Simulation summary

compound & system & method & remark & density of states N(E) averaged over approximately E$_F$ ± 0.2 eV [states/eV per atom] \\
\hline
S1 Te3 Ti2 & sheet, +3% biaxial strain in its plane & r²SCAN & doubtful & 0.277 \\